Calculated properties

crystal  symmetry  functional  shear elastic modulus [GPa]  elastic modulus (E) [GPa]
Y8Si11  Imm2  r2SCAN meta-GGA  67  162
Pd5Se8  F-43m  r2SCAN+rVV10  13  36
Hf5Al3C  P6_3/mcm  r2SCAN meta-GGA  82  202
Bi2GeS4  R-3m  r2SCAN+rVV10  25  62
Ag2HgGeS4  I-42m  r2SCAN+rVV10  14  40
K2Zr2O5  Pnna  r2SCAN+rVV10  44  113
Ti2GeN  P6_3/mmc  DFT (PBEsol)  97  248
SmCo3B2  P6/mmm  DFT (PBEsol)  125  315
Fe5Co4  I4/mmm  r2SCAN meta-GGA  112  282
Y3Bi2Te  Immm  r2SCAN+rVV10  38  94
Ba2Sb  I4/mmm  r2SCAN+rVV10  17  41
K2MoF5  C2/c  r2SCAN+U  14  38
Ba3Te2O9  R-3c  r2SCAN+rVV10  28  75
In2AsS  P4/mmm  r2SCAN meta-GGA  41  103
Cu2InGaTe4  I-4  r2SCAN+rVV10  24  64
Bi2FeO6  C2/c  r2SCAN meta-GGA  30  79
SrLu2S4  Pnma  r2SCAN meta-GGA  39  99
spinel LiTi2O4  Fd-3m  r2SCAN meta-GGA  74  189
In2(CN2)3  R-3c  r2SCAN meta-GGA  31  82
CaMgNi4  F-43m  r2SCAN meta-GGA  56  144
GeSi3  I-42d  r2SCAN meta-GGA  66  160
Zr3SnO8  P2  DFT (PBEsol)  39  105
Sr2Ir2Sn  Immm  r2SCAN+rVV10  39  101
PtPb2  Fm-3m  r2SCAN meta-GGA  16  45